Computed values

Ni2SnAs in Pmmn, (001) surface, 6.5 Å film
functional: HSE06 hybrid DFT
remark: doubtful: it includes the strain energy of another functional's geometry
surface energy γ: 1.04 J m-2

HfTi3Cu2 in P4mm, neutral Ti vacancy (12-fold site), 24-atom cell
functional: r2SCAN+rVV10+SOC
electronic DOS in a window of about ±0.4 eV centered on the Fermi energy: 0.849 states/eV per atom

PdNiAuIn2 in P3m1
functional: HSE12
electronic DOS in a window of about ±0.4 eV centered on the Fermi energy: 0.328 states/eV per atom

Pt8Sn in I4/mmm
functional: optB88-vdW
remark: doubtful: it includes the strain energy of another functional's geometry
ΔEf: -0.06 eV per atom

Rb3HCl2 in P-3m1, (10-10) surface, 11.7 Å film
functional: HSE12
ionisation energy: 4.37 eV

CrB-type NiB, Li replacing Ni, 1 in 12
functional: MS-B86bl
remark: doubtful: it includes the strain energy of another functional's geometry
ΔE_sub: 0.84 eV

Mg4HfSnO8 in F-43m
functional: HSE06 hybrid DFT
lattice parameter a: 8.589 angstrom

Hf3Nb2C3N2 in I4/mmm
functional: DFT (PBEsol)
B0: 284 GPa

Pt3Au2Cu4 in C2/m, (100) surface, 8.0 Å film
functional: EAM (force field)
surface energy γ: 2.09 J m-2

TiGa2F8 in C2/m
functional: PET-MAD-S 1.6 (machine-learned potential)
remark: without LO-TO splitting
highest-frequency Γ mode without LO–TO splitting: 615 cm⁻¹

SnSi4Ge5 in R3m, Ga substituting for Si (site 1 of 4), 1 in 16
functional: r2SCAN meta-GGA
lattice parameter a: 3.990 angstrom
c-axis length: 49.44 angstrom
mean distance between the dopant and its 4 nearest neighbours: 2.429 angstrom
change in cell volume per atom: 0.112 %

Co5Ni2, (001)-cut slab, about 11 Å thick ({210} on the underlying cubic axes), with Ru for the outermost Co
functional: DFT (PBEsol)
nearest-neighbor distance averaged over all atoms: 2.420 angstrom
distance between the outermost atomic planes: 10.02 angstrom
distance from a substituent to the closest unsubstituted atom of the slab: 2.416 angstrom

V2WMo2 in R-3m, (10-11) surface, 3.6 Å film
functional: DFT (PBEsol)
electronic DOS in a window of about ±0.2 eV centered on the Fermi energy: 1.577 states/eV per atom

Ba2PdAu3Zn4 in P-4m2, neutral Au vacancy (5-fold site), 30-atom cell, from the pure elements
functional: HSE06 hybrid DFT
remark: doubtful: it includes the strain energy of another functional's geometry
defect formation enthalpy ΔHf: 1.38 eV

Hf4Ta4Ga3Si in P2
functional: r2SCAN meta-GGA
B0: 168 GPa

Ti5IrGa2 in I4/mmm, neutral antisite Ir on the Ga sublattice, 32-atom cell
functional: r2SCAN meta-GGA
electronic DOS in a window of about ±0.4 eV centered on the Fermi energy: 0.826 states/eV per atom

PtPd2Ni5Ge8 in Pm, Li replacing Pd (next to 6 Ge, 2 Ni and 2 Pt), 1 in 4
functional: HSE12s
electronic DOS in a window of about ±0.4 eV centered on the Fermi energy: 0.241 states/eV per atom

Cu3Nb2O8 in P-1, Au replacing Cu (site 1 of 2), 1 in 6
functional: DFT (PBEsol)
remark: not the ground state; doubtful: two programs disagree under PBEsol
electronic DOS in a window of about ±0.4 eV centered on the Fermi energy: 0.239 states/eV per atom
spin polarisation in the vicinity of the Fermi level: -59.72 %
net spin magnetisation per cell: 3.999 Bohr magnetons

BeCd3Te4 in P-43m
functional: DFT (PBEsol)
isotropic shear modulus μ (Hill approximation): 17.77 GPa
E_Hill: 47.17 GPa
single-crystal elastic constant C11: 60.50 GPa
single-crystal elastic constant C12: 37.92 GPa
single-crystal elastic constant C44: 24.09 GPa
νH: 0.327

NaAgTa2N4 in I-4
functional: PET-OMAD-S (machine-learned potential)
ΔEf: -0.71 eV per atom

UGeO4 in I41/a
functional: r2SCAN meta-GGA
maximum local spin moment: 1.983 Bohr magnetons

BaNbRhO6 in P312, (11-20) surface, 10.5 Å film
functional: HSE06 hybrid DFT
net magnetization: 0.11 Bohr magnetons per atom

Sr2Au2Al in Fdd2, (100) surface, 8.1 Å film
functional: HSE06 hybrid DFT
electronic DOS in a window of about ±0.2 eV centered on the Fermi energy: 0.411 states/eV per atom

Sc4FeCoSi2Ge2 in Cm
functional: HSE06 hybrid DFT
ΔEf: -0.68 eV per atom